Simulation summary

Calculations on monoclinic BaCuPuSe4 (space group #11) with r²SCAN+rVV10 yield a magnitude of the spin contribution to the plutonium magnetic moment in the presence of SOC of 4.26 Bohr magnetons and a net spin magnetisation including spin-orbit coupling of 4.07 μB per formula unit.
Calculations on RaPb2Se3 (space group Immm) with r²SCAN+rVV10 yield a hull distance of 33 meV per atom, an energy of cohesion of 3.83 eV per atom, a density of 7.50 g/cm³ and a formation energy with SOC of -1.089 eV per atom.
With DFT-r2SCAN, we obtain for tetragonal Pt7InGe2Bi2 (space group #139) an EFG V_zz (In) of 0.84 ×10²¹ V/m², an asymmetry parameter η of the In EFG tensor of 0.00, a magnitude of C_Q(In) of 15.7 MHz, a position of the highest-frequency peak in the indium NQR spectrum of 2.62 MHz, an EFG V_zz (Ge) of -9.05 ×10²¹ V/m² and an asymmetry parameter η of the Ge EFG tensor of 0.00.
Calculations on NiCr3(PO4)4 (space group Pm) with r²SCAN+U yield an E(VB) − E(VB−1) in the spin channel of the valence-band maximum of 0.00 eV.